amorphous In16Te84 | r²SCAN with HSE06's shift | theoretical Tauc-plot optical bandgap 0.785 eV